DFT results

Formula & System & Functional & Remark & Ferroelectric switching barrier [meV per formula unit] \\
\hline
ZrO$_{2}$ (Pca2₁) doped with Sn at 6.25% of the cation sublattice & (001) epitaxial film, -2% biaxial strain, alloy modeled by one Zr$_{30}$Sn$_{2}$O$_{64}$ SQS, polarization reversal of 32 formula units along the lowest path found without constraints & GGA-PBEsol & not checked against measurements; the path passes a structure below both polar states & 26.4 \\
polar orthorhombic (Pca21) ZrO2 with Ba on 6.25% of the cation sites and W on 6.25% of the cation sites & stress-free, one quasi-random Zr28Ba2W2O64 cell, uniform polarization reversal through the tetragonal structure & r2SCAN+rVV10 & not checked against measurements; probably an upper bound; the tetragonal structure is distorted & 5.1 \\